O-precovered Ru(0001) (0.25 ML, hcp sites, 2×2), Cl atom (bonded to 3 Ru of the surface; one of 2 alike) of reacted GeCl4 (split into Cl2Ge (on O and Ru) and 2 × Cl (on Ru)), surface coverage 0.99 nm⁻² by RPBE ΔSCF on r2SCAN+rVV10 geometries (remark: not checked against measurements; other products may be lower) -> Cl 2p3/2 BE shift (after adding the work function of the surface without adsorbates, reference: Cl attached to Ge in GeCl4 vapor) -2.87 eV
Cu(111) (clean surface), N atom (bonded to 2 H and C, and to Cu of the surface; one of 2 alike) of intact adsorbed ethylenediamine, surface coverage 1.14 nm⁻² by PBEsol ΔSCF on r2SCAN+rVV10 geometries (remark: its lab check passed, but had no case like this) -> N 1s BE (vs. EF, one-point calibration to experiment) 399.91 eV
compacted amorphous SiO2, one Ne atom, at one cell's lowest site, centred 3.02 Å from the nearest atom of the undisturbed glass, closest contacts Ne to O 3.03 Å and Ne to O 3.03 Å, at rest by r2SCAN+rVV10 (remark: the glass is a bond-switching model) -> ω_harm of the guest (highest mode, fixed host) 80 cm-1, 2nd highest harmonic normal-mode frequency of the gas species with the glass network fixed 70 cm-1, 3rd highest harmonic eigenfrequency of the guest with the glass immobilised 40 cm-1
fcc aluminum (111) junction containing 8 oxygen atoms per square nanometre at the interface, sequence from the lowest layer up, close-packed rows parallel, top and bottom leads aligned by PBEsol + Landauer transport (remark: the same calculation in r2SCAN missed its lab check on sharp joins of pure metals; an idealized interface) -> area-normalized resistance 0.773 fΩ m², mean electron reflection probability 53.3 %, Landauer–Büttiker conductance per unit area 0.6894 ×10¹⁵ S/m²
Ti segregant at the coincidence interface between Cu(111) and β-Si3N4(0001), interfacial solute density of one atom per 0.50 nm², 9:1 surface cells in coincidence at 0°, Si3N4 side strained by -0.3% and -0.3% by r²SCAN (remark: this method missed its lab check; an idealized interface, with no sites tried inside the Si3N4; the conductor would break within itself first; the fracture surfaces are metastable) -> Δ(2γ_int) per solute atom in the Rice-Wang model, solute on the Cu fracture surface (negative = embrittling) 0.84 eV, work of separation with solute minus that without, per area (solute on the Cu side of the fracture) 0.27 J/m²
Ca3Hg2 [P4/mbm], r2SCAN structure by LAK + Boltzmann transport with a constant mean free path (remark: the same calculation in r2SCAN missed its lab check) -> normal Hall coefficient at 295 K (low field along a, negative for n-type conduction) -1.88 ×10⁻¹⁰ m³/C, ordinary part of the weak-field Hall coefficient at 295 K for H//c (RH < 0 if electron-like) 4.93 ×10⁻¹⁰ m³/C, ordinary ⟨RH⟩ (295 K, B → 0, orientation average) 0.388 ×10⁻¹⁰ m³/C
[Cu(C2H4NO2)(H2O)4]⁺(aq) + C2H4NO2⁻(aq) ⇌ [Cu(C2H4NO2)2(H2O)](aq) + 3 H2O, ligand, in any protonation state: glycinate by PBE0-D3(BJ)/SMD//B3LYP-D4 with 12 explicit outer waters (remark: the same calculation in ωB97M-V/SMD missed its lab check; the method's mean absolute error on like measurements is 2.2 log units) -> log stability constant (log₁₀ K) at 25 °C 8.8
SrIrO3/t-PbTiO3 (P4mm)/SrIrO3 (001) junction with IrO2-terminated electrodes at zero bias (short circuit), 17 cation planes thick, ending in PbO, cubic perovskite SrIrO3 strained to fit the film, abrupt single-domain model, at the interface that the polarization points toward by r2SCAN+rVV10 (remark: not checked against measurements) -> 2D density of Pb(film)···Ir(electrode) close contacts 26.6 per nm², minimum d(Pb–Ir) across the interface (film Pb, electrode Ir) 3.31 Å, average Pb(film)–Ir(electrode) bond length 3.31 Å, 2D density of Pb(film)···Sr(electrode) close contacts 6.6 per nm², minimum d(Pb–Sr) across the interface (film Pb, electrode Sr) 3.98 Å, average Pb(film)–Sr(electrode) bond length 3.98 Å
Br-covered Au(100) at a coverage of 17.8 Br atoms/nm², starting from the clean surface, removal of one surface atom as AuBr3(g), simulation cell with a 1.34 nm² cross-section parallel to the surface by r2SCAN+rVV10 (remark: not checked against measurements; a rebuilt layer, which a real surface needn't reach; an upper bound) -> removal energy of the most easily removed site found, with surface species providing any ligands 1.90 eV
luzonite-type Ga3AlAs4, Zn-for-Al substitution (Zn_Al), ordered alloy, under the most favorable growth conditions for the defect, Δμ_Zn = -0.22 eV and Δμ_Al = -1.03 eV relative to the elemental phases by r2SCAN with HSE06 band edges (remark: not checked against measurements) -> charge-state -1 formation energy (EF at the VB maximum) 0.68 eV, formation energy for EF in the middle of the band gap -0.16 eV
a shorted capacitor of tetragonal (P4mm) PbTiO3 (001) between SrO-ended SrRuO3(001) electrodes, 17 cation planes thick, ending in TiO2, cubic perovskite SrRuO3 strained to fit the film, abrupt single-domain model, with Hf in place of all the outermost cations at its top interface, polarized away from the top interface, at the interface that the polarization points toward by r2SCAN+rVV10 (remark: not checked against measurements) -> 2D density of Ti(film)···Sr(electrode) close contacts 26.6 per nm², minimum d(Ti–Sr) across the interface (film Ti, electrode Sr) 3.44 Å, average Ti(film)–Sr(electrode) bond length 3.44 Å, 2D density of Pb(film)···Sr(electrode) close contacts 6.6 per nm², minimum d(Pb–Sr) across the interface (film Pb, electrode Sr) 4.00 Å, average Pb(film)–Sr(electrode) bond length 4.00 Å
ZrO2 with the monoclinic P21/c structure, Ga acceptors on 6.25% of the cation sublattice, O-site vacancies (1.56%) providing charge compensation, Zr30Ga2O63 SQS supercell, one configuration, matched to the polar phase's (111) plane at +2% biaxial strain, own lowest-energy orientation by PBEsol (remark: not checked against measurements) -> computed bandgap energy (counting any defect levels) 3.6 eV
SiO2 on Si(111) (model 2), mean line of the regular Si atoms inside the Si in a stack by HSE06 ΔSCF (remark: one small model of the interface) -> binding-energy separation between the Si 2p core level and the VBM of Si (calibrated with one measured line) 99.16 eV
the gas-phase reaction Rh(acac)(chd) + H2 → RhH(chd) + Hacac, acac: acetylacetonato, chd: 1,3-cyclohexadiene by r2SCAN-D4//PBE0-D3(BJ) (remark: not checked against measurements; the saddle lies below the separated products; oxidative addition wasn't searched) -> enthalpy of activation, ΔH‡, at T = 298 K for a single step, with separated reactants as the zero of enthalpy 96.9 kJ/mol
aqueous conversion of [Bi(NH3)(OH)(H2O)5]²⁺ (distorted pentagonal bipyramidal, singlet) to [Bi(NH3)(OH)(H2O)4]²⁺ (pentagonal pyramidal, singlet), equation balanced using liquid H2O by LC-ωPBE-D3(BJ)/SMD//B3LYP-D4 with no outer waters (remark: not checked against measurements) -> Gibbs energy change under standard-state conditions at 25 °C -9.0 kJ/mol
hexafluoroacetylacetone (enol) adsorbed on amorphous InGaZnO4 with 6.9 OH per nm², coverage 0.86 per nm², intact by RPBE-D3//r2SCAN+rVV10 (remark: not checked against measurements; one small patch, and a learned potential made the glass; the surface is metastable, as it has a lower form; at best metastable, as a reacted form is lower in r2SCAN+rVV10; a bond of the surface opens) -> adsorbate binding energy Eb (more negative = stronger binding) -0.82 eV
zinc-blende SiGe, vacancy–H complex (Va_Si–H_i), an ordered alloy, charge 0, spin 1/2, about Cs symmetry, nucleus: Si with 4 Ge at 2.40 to 2.41 Å, 6.08 Å from the atom with the most spin, mean of 2 alike by r2SCAN on HSE06 geometries -> Voronoi spin population of the atom 0.020 electrons
the reaction CH3N(C)CH2* + O* → CH3N(C)CH* + OH* on Ni(111) by r2SCAN+rVV10//rev-vdW-DF2 (remark: not checked against measurements) -> reaction energy at infinite separation of the adsorbed species 0.16 eV
alpha-Al2O3 [R-3c, no. 167], Na-for-Al substitution (Na_Al), most stable geometry for each charge state by r²SCAN (remark: not checked against measurements) -> relaxation volume of the defect with charge 0 8.8 Å^3
charge-compensated Y/Ge co-doped polar orthorhombic ZrO2 (Pca2_1) with Y on 6.25% and Ge on 3.12% of cation sites and vacancies on 1.56% of O sites, fully relaxed Zr29Y2GeO63 supercell, one special quasi-random structure by r²SCAN (remark: not checked against measurements) -> bulk modulus (Voigt–Reuss–Hill average) 195 GPa, modulus of rigidity (Hill average) 89 GPa
Sr + Zr system (two neutral atoms in free space), ΔE = E_pair − ΣE_atom, lowest electronic state identified by scalar-relativistic CCSD(T) (remark: not checked against measurements) -> two-body interaction energy at 1.1 Å separation 138.4 eV, two-body interaction energy at 1.2 Å separation 93.12 eV, two-body interaction energy at 1.3 Å separation 62.63 eV, two-body interaction energy at 1.4 Å separation 42.51 eV, two-body interaction energy at 1.5 Å separation 28.98 eV, two-body interaction energy at 1.6 Å separation 19.77 eV
monoclinic HfO2 [P21/c, no. 14], Si–N complex (Si_Hf–N_i), charge 0, spin 1/2, about C1 symmetry, nucleus: O with 1 Si at 1.68 Å and 2 Hf at 2.14 to 2.20 Å, 2.68 Å from the atom with the most spin by HSE06 (remark: this charge is never the stable one) -> principal component of A(¹⁷O) with the smallest absolute value -1.89 MHz, intermediate-magnitude principal value of the ¹⁷O hyperfine tensor -1.96 MHz, ¹⁷O A-tensor eigenvalue of largest magnitude -8.91 MHz, core correction A1c to the ¹⁷O Fermi-contact hyperfine coupling 1.59 MHz
amorphous In-Ga-Zn-O (In:Ga:Zn = 2:1:3), O atom (bonded to 4 In at 2.13 to 2.25 Å), pristine, quenched model 1 by LAK on r2SCAN geometries (remark: such values missed their lab check; a learned potential made the glass) -> electric quadrupole coupling constant C_Q of the O-17 nucleus -1.62 MHz
rutile-structured TiO2 with 2 erbium substituted for titanium and 1 missing oxygen atom per 16 formula units, most stable ordering identified (P1), optimized at zero stress, undistorted rutile axes labeled so that a ≤ b by LDA (remark: the same calculation in r2SCAN+rVV10 missed its lab check; the rutile cell can't hold a distortion that may lower it; the cell is polar, so this may be a frozen ferroelectric's response; undoped rutile TiO2 comes out much too soft) -> frequency of the soft mode polarized along a 52 cm-1, soft-mode frequency (E ∥ b) 144 cm-1, soft-mode frequency (E ∥ c) 52 cm-1, fractional soft-mode contribution to ε_ion along a 0.14, b-axis soft-mode contribution normalized to the b-axis ionic dielectric constant 0.09, proportion of the ionic dielectric response along c arising from the soft phonon 0.56